Computed values

Within DFT (PBE), high-temperature tetragonal niobium oxide phosphate (-2% (001) biaxial strain) is found to have an energy relative to the unstrained cell of 9.065 meV/atom and a mean in-plane stress, positive in tension of -5.538 GPa.
Within PET-OMat-S (machine-learned potential), δ-CuTi (+3.6% [100] uniaxial strain, lateral dimensions fixed) is found to have an energy relative to the unstrained cell of 6.739 meV/atom and a uniaxial stress, positive in tension of 4.137 GPa.
Within SevenNet-0 (machine-learned potential), a 2D sheet of S6VY (under an in-plane biaxial strain of +2.4%) is found to have an energy relative to the unstrained cell of 4.276 meV/atom and a mean in-plane stress, positive in tension of 1.112 N/m.
Cu10Hg2S13Sb4 (I-42m) (+1% (001) biaxial strain) was studied in SevenNet-l3i5+D3(BJ) (machine-learned potential), where its energy relative to the unstrained cell equals 0.702 meV/atom and its mean in-plane stress, positive in tension equals 0.581 GPa.
Be4O7Te (F-43m) (-1.5% (111) biaxial strain) was studied in PET-OMAD-S (machine-learned potential), where its energy relative to the unstrained cell equals 5.341 meV/atom and its mean in-plane stress, positive in tension equals -6.313 GPa.
BaO6SrZr2 (Pmm2) (-3% [100] uniaxial strain) was studied in PET-OMat-S (machine-learned potential), where its energy relative to the unstrained cell equals 10.54 meV/atom and its uniaxial stress, positive in tension equals -7.032 GPa.
AlAs2Ga3N2 (Cmm2) (+2% (001) biaxial strain) was studied in PBE+D3, where its energy relative to the unstrained cell equals 4.711 meV/atom and its mean in-plane stress, positive in tension equals 2.634 GPa.
Within DFT (PBE), B2FeNi (Pmc21) (-2.25% [100] uniaxial strain, lateral dimensions fixed) is found to have an energy relative to the unstrained cell of 6.345 meV/atom and a uniaxial stress, positive in tension of -10.97 GPa.
Within DFT (PBEsol), Ge3N8SiSn2 (Cm) (+1.5% (001) biaxial strain) is found to have an energy relative to the unstrained cell of 7.309 meV/atom and a mean in-plane stress, positive in tension of 7.111 GPa.
Within PET-OMat-S (machine-learned potential), a 2D sheet of MoS2Se6W3 (under an in-plane biaxial strain of +1.5%) is found to have an energy relative to the unstrained cell of 6.011 meV/atom and a mean in-plane stress, positive in tension of 2.010 N/m.
Within DFT (PBEsol), alumotantite (aluminium tantalate) (+1.6% (010) biaxial strain) is found to have an energy relative to the unstrained cell of 7.007 meV/atom and a mean in-plane stress, positive in tension of 6.883 GPa.
Within DFT (PBEsol), TaNbP2 (Imm2) (+1% biaxial strain in the (001) plane) is found to have an energy relative to the unstrained cell of 3.436 meV/atom and a mean in-plane stress, positive in tension of 3.663 GPa.
Ba2O6SnTi (P4/mmm) (-3% (110) biaxial strain) was studied in rigid-ion Morse (force field), where its energy relative to the unstrained cell equals 26.46 meV/atom and its mean in-plane stress, positive in tension equals -10.99 GPa.
Within PET-OMAD-S (machine-learned potential), Ge3Si7 (R3m) (+2% biaxial strain in the (0001) plane, other dimensions held) is found to have an energy relative to the unstrained cell of 9.938 meV/atom and a mean in-plane stress, positive in tension of 3.671 GPa.
GeSSe (P3m1) (-2.4% (0001) biaxial strain) was studied in PBE+D3(BJ), where its energy relative to the unstrained cell equals 12.39 meV/atom and its mean in-plane stress, positive in tension equals -3.923 GPa.
AlBN2 (R3m) (-1% (0001) biaxial strain) was studied in TPSS, where its energy relative to the unstrained cell equals 3.184 meV/atom and its mean in-plane stress, positive in tension equals -5.943 GPa.